Simulation summary

crystal & symmetry & system & functional & remark & substitution energy E_sub [eV] \\
\hline
cubic C6Cr23 & Fm-3m, #225 & cadmium-on-chromium substitution (4-fold site), 1/23 substitution & optB86b-vdW & doubtful: it includes the strain energy of another functional's geometry & 1.92 \\
VPd5As & P4/mmm & Sb substituting for As, 1 in 4 & r²SCAN & - & 0.38 \\
hexagonal NNb & P-62m, #189 & molybdenum-on-niobium substitution (3-fold site), 1/18 substitution & HSE06 & - & 1.88 \\
tetragonal Ga2S4Sb & I4/m, #87 & germanium-on-antimony substitution, 1/4 substitution & GGA-PBEsol & - & 0.10 \\
cubic AlNbRu2 & Fm-3m, #225 & manganese-on-niobium substitution, 1/8 substitution & SevenNet-l3i5 (machine-learned potential) & - & 1.36 \\
trigonal PtS3Se3Sn2 & P3m1, #156 & antimony-on-tin substitution (site 2 of 2), 1/8 substitution & HSE06+D3(BJ) & - & 1.16 \\
rhombohedral GaInO4Zn & R3m, #160 & germanium-on-zinc substitution, 1/4 substitution & r²SCAN & - & 2.51 \\
ilmenite-type CaO3Sn & - & iron-on-tin substitution, 1/8 substitution & GGA-PBEsol & - & 2.56 \\
tetragonal CoNi2Ti & P4/mmm, #123 & aluminum-on-cobalt substitution, 1/8 substitution & r²SCAN & doubtful & -0.34 \\
orthorhombic BaCu3O4 & Cmmm, #65 & cobalt-on-copper substitution (site 2 of 2), 1/12 substitution & vdW-DF2 & doubtful: it includes the strain energy of another functional's geometry & -0.64 \\
tetragonal BiCu2InSe4 & I-42m, #121 & titanium-on-bismuth substitution, 1/4 substitution & r²SCAN & - & -2.22 \\
MgGa2SnAs4 & I-42m & Al substituting for Ga, 1 in 8 & AM05 & doubtful: it includes the strain energy of another functional's geometry & -0.18 \\
Ba4GeTeI2 & P2/m & Si substituting for Ge, 1 in 4 & MS-B86bl & doubtful: it includes the strain energy of another functional's geometry & 0.51 \\
orthorhombic Br5Sn2Tl & Fmmm, #69 & antimony-on-tin substitution, 1/8 substitution & r²SCAN & doubtful & 1.69 \\
monoclinic Cd2HgMg3S6 & Cm, #8 & gallium-on-cadmium substitution (site 2 of 2), 1/6 substitution & GGA-PBEsol & - & 0.79 \\
CsCl-type CoSi & Pm-3m, #221 & indium-on-cobalt substitution, 1/16 substitution & GGA-PBEsol & - & 5.33 \\
wurtzite-stannite Cu2MgSe4Si & - & sulfur-on-selenium substitution (site 1 of 3), 1/16 substitution & r2SCAN+rVV10 & doubtful: it includes the strain energy of another functional's geometry & -0.52 \\
fluorite-type PtAl2 & Fm-3m & Ge substituting for Pt, 1 in 16 & GGA-PBEsol & doubtful & 1.83 \\
chalcopyrite AgInTe2 & - & rhenium-on-silver substitution, 1/10 substitution & WC & doubtful: it includes the strain energy of another functional's geometry & 3.89 \\
hexagonal CdTe & - & selenium-on-cadmium substitution, 1/18 substitution & LDA & doubtful: it includes the strain energy of another functional's geometry & 2.07 \\
Pd3B & Pnma & Pt substituting for Pd (13-fold site), 1 in 24 & HSE06 & doubtful: it includes the strain energy of another functional's geometry & -0.02 \\
MgAgAs-type GePtTi & - & gadolinium-on-titanium substitution, 1/8 substitution & GGA-PBEsol & - & 0.60 \\
triclinic AsPd3 & P1, #1 & phosphorus-on-arsenic substitution, 1/8 substitution & LDA & doubtful: it includes the strain energy of another functional's geometry & -0.66 \\
tetragonal FeGa3 & P4_2/mnm, #136 & platinum-on-iron substitution, 1/8 substitution & SevenNet-l3i5 (machine-learned potential) & - & -0.69 \\
orthorhombic BrOTi & Pmmn, #59 & selenium-on-bromine substitution, 1/8 substitution & LDA & doubtful: it includes the strain energy of another functional's geometry & 1.44 \\
monoclinic O12Ru2Y5 & C2/m, #12 & rhodium-on-ruthenium substitution, 1/4 substitution & HSE06 & - & 1.23 \\
La2ZnTiO6 & P21/c & Hf substituting for La, 1 in 8 & vdW-DF-cx & doubtful: it includes the strain energy of another functional's geometry & 2.38 \\
Ga2AlP3 & Pm & Cd substituting for Al (site 1 of 2), 1 in 4 & LDA & doubtful: it includes the strain energy of another functional's geometry & 1.99 \\
Zr3SSe4Te & P3m1 & As substituting for S, 1 in 4 & r2SCAN+D3(BJ) & - & 2.23 \\
tetragonal FeMoTi6 & I4/mmm, #139 & tantalum-on-molybdenum substitution, 1/4 substitution & GGA-PBEsol & - & 0.94 \\
orthorhombic Mo3Se8Ti & Pmm2, #25 & phosphorus-on-selenium substitution (site 3 of 4), 1/16 substitution & SevenNet-l3i5 (machine-learned potential) & doubtful: it includes the strain energy of another functional's geometry & 0.51 \\
AuSn2 & C2/c & Al substituting for Sn, 1 in 16 & BLYP & doubtful: it includes the strain energy of another functional's geometry & -0.41 \\